Calculated properties

The removal of one surface atom as SF4(g) on monolayer MoS2, after replacing 8.6 S per nm² by F (1.40 nm² cell) was studied in RPBE//r2SCAN+rVV10 (remark: not checked against measurements; a rebuilt layer, which a real surface needn't reach; an upper bound), where its removal energy at the easiest site found, with any ligands taken from the surface equals 11.87 eV.
The removal of one surface atom as MoF3(g) on (2×1) O/Mo(110) surface (1/2 ML O in 3-fold hollows) with an additional 10.7 adsorbed F per nm² (in-plane supercell area: 1.12 nm2) was studied in r2SCAN+rVV10 (remark: not checked against measurements; a rebuilt layer, which a real surface needn't reach; an upper bound), where its removal energy at the easiest site found, with any ligands taken from the surface equals 2.53 eV.
The removal of one surface atom as Ag(g) on Br/Ag(100) with 0.8 Br atoms nm⁻² adsorbed on the originally clean surface (in-plane supercell area: 1.33 nm2) was studied in rev-vdW-DF2//r2SCAN+rVV10 (remark: not checked against measurements; an upper bound), where its removal energy at the easiest site found, with any ligands taken from the surface equals 3.12 eV.
Within rev-vdW-DF2//r2SCAN+rVV10, the removal of one surface atom as WF6(g) on F/W(110) with 21.2 F atoms nm⁻² adsorbed on the originally clean surface (in-plane supercell area: 0.85 nm2) (remark: not checked against measurements; a rebuilt layer, which a real surface needn't reach; an upper bound) is found to have a removal energy at the easiest site found, with any ligands taken from the surface of 0.37 eV.
The removal of one surface atom as SiHF2(g) on H-saturated Si(111) (one H bonded to each top Si atom) after 1.7 HF per nm² have been adsorbed (in-plane supercell area: 1.15 nm2) was studied in rev-vdW-DF2//r2SCAN+rVV10 (remark: not checked against measurements; a rebuilt layer, which a real surface needn't reach; an upper bound), where its removal energy at the easiest site found, with any ligands taken from the surface equals 3.07 eV.
Within RPBE//r2SCAN+rVV10, the removal of one surface atom as IrBr3(g) on Br/Ir(111) with 3.9 Br atoms nm⁻² adsorbed on the originally clean surface (in-plane supercell area: 0.76 nm2) (remark: not checked against measurements; an upper bound) is found to have a removal energy at the easiest site found, with any ligands taken from the surface of 5.77 eV.
The removal of one surface atom as CuI2(g) on I/Cu(110) with 11.2 I atoms nm⁻² adsorbed on the originally clean surface (in-plane supercell area: 0.72 nm2) was studied in r2SCAN+rVV10 (remark: not checked against measurements; a rebuilt layer, which a real surface needn't reach; an upper bound), where its removal energy at the easiest site found, with any ligands taken from the surface equals 2.07 eV.
Within RPBE//r2SCAN+rVV10, the removal of one surface atom as RuO4(g) on O/Ru(10-10) with 8.7 O atoms nm⁻² adsorbed on the originally clean surface (in-plane supercell area: 0.92 nm2) (remark: not checked against measurements; an upper bound; r2SCAN+rVV10's magnetism here may be an artefact) is found to have a removal energy at the easiest site found, with any ligands taken from the surface of 6.26 eV.
The removal of one surface atom as H2O(g) on hydroxyl-terminated alpha-Al2O3 (0001) (15.3 bridging OH per nm²) at a HF coverage of 5.8 per nm² (in-plane supercell area: 1.37 nm2) was studied in r2SCAN+rVV10 (remark: not checked against measurements; a rebuilt layer, which a real surface needn't reach; an upper bound), where its removal energy at the easiest site found, with any ligands taken from the surface equals 0.85 eV.
Within r2SCAN+rVV10, the removal of one surface atom as AlH3(g) on H/Al(110) with 17.8 H atoms nm⁻² adsorbed on the originally clean surface (in-plane supercell area: 0.90 nm2) (remark: not checked against measurements; a rebuilt layer, which a real surface needn't reach; an upper bound) is found to have a removal energy at the easiest site found, with any ligands taken from the surface of 2.14 eV.
The removal of one surface atom as GeCl(g) on 2×1 dimer-reconstructed (100) face of Si0.5Ge0.5, with one Cl bonded to each dimer atom, once it has adsorbed 13.1 × 10¹⁴ O cm⁻² (in-plane supercell area: 1.23 nm2) was studied in r2SCAN+rVV10 (remark: not checked against measurements; a rebuilt layer, which a real surface needn't reach; an upper bound; one random arrangement of the alloy), where its removal energy at the easiest site found, with any ligands taken from the surface equals 5.03 eV.
Within HSE06//r2SCAN+rVV10, the removal of one surface atom as CO2(g) on 4H-SiC(0001), with one H on each top Si atom, after adsorbing 12.2 O per nm² (in-plane supercell area: 0.98 nm2) (remark: not checked against measurements; a rebuilt layer, which a real surface needn't reach; an upper bound; on the hexagonally stacked one of this polytype's two terraces) is found to have a removal energy at the easiest site found, with any ligands taken from the surface of 8.70 eV.
Within rev-vdW-DF2//r2SCAN+rVV10, the removal of one surface atom as NiCl2(g) on surface formed by adsorbing 3.5 Cl per nm² on clean NiSi(010) (Miller indices in the Pnma cell whose shortest axis is b) (in-plane supercell area: 1.13 nm2) (remark: not checked against measurements; an upper bound; the starting surface has a lower form) is found to have a removal energy at the easiest site found, with any ligands taken from the surface of 4.96 eV.
Within HSE06//r2SCAN+rVV10, the removal of one surface atom as NH3(g) on AlN(10-10), with one NH2 on each top Al and one H on each top N, after adsorbing 2.2 HF per nm² (0.93 nm² cell) (remark: not checked against measurements; an upper bound) is found to have a removal energy at the easiest site found, with any ligands taken from the surface of 2.48 eV.
The removal of one surface atom as SiCl4(g) on rearranged form of α-cristobalite SiO2(101) with NH2, after replacing 4.9 NH2 per nm² by Cl (in-plane supercell area: 1.63 nm2) was studied in rev-vdW-DF2//r2SCAN+rVV10 (remark: not checked against measurements; an upper bound; the surface is metastable, as it has a lower form), where its removal energy at the easiest site found, with any ligands taken from the surface equals 12.37 eV.
Within rev-vdW-DF2//r2SCAN+rVV10, the removal of one surface atom as H2O(g) on HCl-dosed m-ZrO2(-111), initially clean, at an uptake of 10.5 HCl nm⁻² (in-plane supercell area: 1.33 nm2) (remark: not checked against measurements; a rebuilt layer, which a real surface needn't reach; an upper bound) is found to have a removal energy at the easiest site found, with any ligands taken from the surface of 0.87 eV.